compound	symmetry	case	functional	remark	average volume per atom [Å³/atom]
monoclinic cadmium bromide CdBr3	C2	-	r2SCAN	doubtful: it relaxed to a cell whose proportions differ from the given one's by over 8%	35.1
orthorhombic CoCu4Ti7 intermetallic	Cmm2	-	r2SCAN	-	14.8
tetragonal VAu intermetallic	P4/mmm	-	r2SCAN	-	15.2
tetragonal Ir4HgTl3 intermetallic	P4/mmm	-	vdW-DF-cx	-	17.5
monoclinic cesium platinum oxide Cs4PtO4	C2/m	-	MACE-MPA-0 (machine-learned potential)	-	26.1
monoclinic Ti2IrAl5 intermetallic	C2/m	-	PBEsol	-	15.2
Cs2CuAuCl2Br4	I4/mmm	-3% uniaxial strain along [100]	PBEsol	-	29.9
Mg2Sb2O7	C2/m	-	PBEsol	-	13.8